Simulation summary

In<sub>3</sub>Ti<sub>4</sub> (0001) in P6<sub>3</sub>/m, 11.8 Å thick film
functional: HSE06
density of states within about 0.2 eV of the Fermi energy: 0.611 states/eV per atom